Calculated properties

[r2SCAN+rVV10] pristine rutile SnO2(110) after substitution of 2 F for each of 4.7 O/nm², 1.29 nm² cell (remark: from a provisional projection; sensitive to the slab's thickness): mean ICOHP per F-Sn bond, added F with 1 Sn neighbors = -6.09 eV, mean ICOBI per F–Sn bond, added F with 1 Sn neighbors = 0.60